{"formula": "Li6TaSb17O48", "sg": "C2", "xc": "HSE06", "E_form [eV/atom]": -1.54}
{"formula": "NaAgBeSiS4", "sg": "I-4", "xc": "r2SCAN", "net magnetization [Bohr magnetons per atom]": 0.00}
{"formula": "NaLiCd2Al2F12", "sg": "I41/acd", "xc": "r²SCAN+U, scaled to measurement", "E_em(Mn²⁺) from r²SCAN+U [eV]": 2.36}
{"formula": "LiMg3InO5", "sg": "Cm", "case": "H interstitial (H_i)", "xc": "the study of a defect in DD-RSH-CAM (with r²SCAN+rVV10's lattice and size correction)", "E_C − E_D of interstitial hydrogen (DD-RSH-CAM) [eV]": 0.73, "acceptor charge transition level (CTL) of the defect above E_V in DD-RSH-CAM [eV]": 5.99, "depth of the deepest CTL from the closest band edge (DD-RSH-CAM functional) [eV]": 0.73, "DD-RSH-CAM defect formation energy of the +1 hydrogen interstitial at the valence band edge (relative to gaseous H2) [eV]": -2.98}
{"formula": "K3SnBS5", "sg": "Cm", "xc": "r²SCAN+rVV10", "computed E_g (direct) [eV]": 2.78}
{"formula": "Cu3HfTa6O19", "sg": "P63/m", "case": "(10-11) slab", "xc": "r2SCAN", "remark": "perhaps lowered by a distortion", "specific surface energy [J/m^2]": 1.18}
{"formula": "Ni8O7", "sg": "P-3m1", "xc": "r2SCAN", "V/N [A^3/atom]": 9.3}
{"formula": "NaAlSe2", "sg": "I-42d", "case": "(101) surface", "xc": "r2SCAN", "specific surface energy [J/m^2]": 0.46}